Calculated properties

At the hybrid DFT (HSE06) level, monoclinic magnesium palladium phosphide (MgPd₃P) (P2₁/m, monoclinic) shows a N(E) within ~0.2 eV of EF of 0.312 states/eV per atom.
At the DFT (PBEsol) level, cubic intermetallic ZrRhCuIn(110) (F4̄3m, cubic) (4.5 Å film) shows a N(E) within ~0.2 eV of EF of 1.206 states/eV per atom.
At the DFT (r2SCAN) level, tetragonal ordered Hf₀.₅Ti₀.₅NbGe (I4mm, tetragonal) shows a N(E) within ~0.2 eV of EF of 0.486 states/eV per atom.
According to HISS, trigonal intermetallic TiNiAl₂(112̄0) (P3m1, trigonal) (7.0 Å film) has a N(E) within ~0.2 eV of EF of 0.437 states/eV per atom.
At the WC level, the (101) surface of rutile VO2 (P42/mnm) (9.5 Å film) shows a N(E) within ~0.2 eV of EF of 0.330 states/eV per atom, a degree of spin polarisation around EF of 93.49 % and a largest on-site spin moment of 1.441 μB.
At the DFT (r2SCAN) level, the (100) surface of Ta4Ru (I4/m) (7.2 Å film) shows a N(E) within ~0.2 eV of EF of 0.778 states/eV per atom.
At the r²SCAN+SOC level, orthorhombic barium indium germanide (Ba₃In₂Ge₂) (Immm, orthorhombic) shows a N(E) within ~0.2 eV of EF of 0.363 states/eV per atom.
According to DFT (PBEsol), tetragonal intermetallic Co₄PdAl₅ (P4/mmm, tetragonal) has a N(E) within ~0.2 eV of EF of 0.366 states/eV per atom, a Hill shear modulus of 107.4 GPa, a Young's modulus (Voigt–Reuss–Hill average) of 270.8 GPa, an elastic constant C11 of 325.2 GPa, an elastic constant C12 of 101.3 GPa and an elastic constant C13 of 144.6 GPa.
According to DFT (LDA), the (001) surface of Zr2Sn (Pnma) (13.7 Å film) has a N(E) within ~0.2 eV of EF of 1.019 states/eV per atom.
According to DFT (PBEsol), rhombohedral intermetallic Sc₄Pt₂Ag(101̄1) (R3̄m, rhombohedral) (7.9 Å film) has a N(E) within ~0.2 eV of EF of 1.073 states/eV per atom.
At the DFT (PBEsol) level, a (100) film of SrScIn (about 7 Å thick (on the ordered crystal's own axes), with Al for the outermost In) shows a N(E) within ~0.2 eV of EF of 1.087 states/eV per atom.
According to r²SCAN+rVV10+SOC, the (101) surface of Pd2AgCu3 (P4/mmm) (11.4 Å film) has a N(E) within ~0.2 eV of EF of 0.275 states/eV per atom.
At the DFT (PBEsol) level, the (11-20) surface of Y4CuZn2Ga (R-3m) (7.4 Å film) shows a N(E) within ~0.2 eV of EF of 0.871 states/eV per atom.
According to hybrid DFT (HSE06), the (110) surface of YHfCu4 (P4/mmm) (9.4 Å film) has a N(E) within ~0.2 eV of EF of 0.524 states/eV per atom.
At the hybrid DFT (HSE06) level, tetragonal intermetallic CaPt₂GaSn(100) (P4/nmm, tetragonal) (8.5 Å film) shows a N(E) within ~0.2 eV of EF of 0.444 states/eV per atom.
At the DFT (r2SCAN) level, the (10-10) surface of PdNi5 (P-3m1) (11.0 Å film) shows a N(E) within ~0.2 eV of EF of 0.997 states/eV per atom, a degree of spin polarisation around EF of -70.37 % and a largest on-site spin moment of 1.005 μB.